Computed values

[DFT-HSE06] c-BN, N-site O complexed with a B vacancy, charge -1, spin 1/2, about Cs symmetry, nucleus: B with 4 N at 1.51 to 1.59 Å, 1.51 Å from the atom with the most spin (remark: in a test radical the isotropic part was over 25% off the all-electron value): isotropic hyperfine parameter a for ¹¹B = -18.6 MHz, b(¹¹B) (A∥ = a + 2b) = 2.63 MHz